Computed values

Formula, Symmetry, Case, Method, E_f [eV atom⁻¹], measured
SrIn₂WTe₆ (strontium indium tungsten telluride), "P-1, No. 2", -, r²SCAN, -0.63, -
TiPt₃Sb₅ (titanium platinum antimonide), "P1, No. 1", -, r²SCAN+rVV10, -0.52, -
Pt₂ZrSe₄ (platinum zirconium selenide), "I4₁/a, No. 88", -, r²SCAN+rVV10, -0.82, -
silver selenite, "P2₁/c, No. 14", ISPIN = 1, r²SCAN+rVV10, -0.59, Ag2SeO3 (P21/c): formation enthalpy = -365.26 kJ/mol